rhombohedral SnGe₇Te₈ (R3m) was studied in HSE06 + spin-orbit coupling, where its undoped carriers of each sign (300 K) equals 2.5e+14 per cm³, its undoped carriers of each sign (600 K) equals 1.8e+17 per cm³ and its undoped carriers of each sign (900 K) equals 2.5e+18 per cm³.
Within HSE06 + spin-orbit coupling, cubic In₄As₃P (P-43m) is found to have a undoped carriers of each sign (600 K) of 2.3e+16 per cm³ and a undoped carriers of each sign (900 K) of 2.9e+17 per cm³.
Within r²SCAN + spin-orbit coupling, YZnSn (P63/mmc) (remark: The undoped crystal's own electrons and holes change the coefficient by 10 μV/K or more up to 10²¹ per cm³ at 300 K, up to 10²¹ at 600 K and up to 10²¹ at 900 K, and the second set's often at heavier doping and lower temperature too. Those values, of which some even have their sign reversed, hang on the overlap, and on giving electrons and holes the same relaxation time. r2SCAN can close a real gap. HSE06 gives these bands no gap) is found to have a undoped carriers of each sign (300 K) of 7.2e+20 per cm³, a undoped carriers of each sign (600 K) of 7.5e+20 per cm³ and a undoped carriers of each sign (900 K) of 8e+20 per cm³.
Within r²SCAN + spin-orbit coupling, Li2La2Si3 (Cmcm) (remark: The undoped crystal's own electrons and holes change the coefficient by 10 μV/K or more up to 10²⁰ per cm³ at 300 K, up to 10²¹ at 600 K and up to 10²¹ at 900 K, and the second set's often at heavier doping and lower temperature too. Those values, of which some even have their sign reversed, hang on the overlap, and on giving electrons and holes the same relaxation time. r2SCAN can close a real gap. HSE06 gives these bands no gap) is found to have a undoped carriers of each sign (300 K) of 1.7e+20 per cm³, a undoped carriers of each sign (600 K) of 2.8e+20 per cm³ and a undoped carriers of each sign (900 K) of 4.3e+20 per cm³.
Within HSE06 + spin-orbit coupling, triclinic Au₂BaSiSe₃S (P1) is found to have a undoped carriers of each sign (900 K) of 4e+15 per cm³.
orthorhombic LiSrAs (lithium strontium arsenide) (Pnma) was studied in HSE06 + spin-orbit coupling, where its undoped carriers of each sign (900 K) equals 2e+15 per cm³.
Within r²SCAN + spin-orbit coupling, tetragonal HgAg₂SiTe₄ (I-42m) (remark: The undoped crystal's own electrons and holes change the coefficient by 10 μV/K or more up to 10¹⁸ per cm³ at 300 K, up to 10¹⁹ at 600 K and up to 10²⁰ at 900 K, and the second set's often at heavier doping and lower temperature too. Those values, of which some even have their sign reversed, hang on the gap, and on giving electrons and holes the same relaxation time. r2SCAN usually makes a gap too narrow. HSE06 gives these bands a gap of 0.48 eV) is found to have a undoped carriers of each sign (300 K) of 2.2e+17 per cm³, a undoped carriers of each sign (600 K) of 2.8e+18 per cm³ and a undoped carriers of each sign (900 K) of 1.2e+19 per cm³.
tetragonal Cu₂Y₂O₂TeSe (P4mm) was studied in HSE06 + spin-orbit coupling, where its undoped carriers of each sign (900 K) equals 5.1e+14 per cm³.